Computed values

Cs2RbRhF6 (cesium rubidium rhodium fluoride) (Fm-3m) by DFT-r2SCAN => electrons per atom (filled shells, F 2p) 5.7, band centre from the valence band top (filled shells, F 2p) -3.96 eV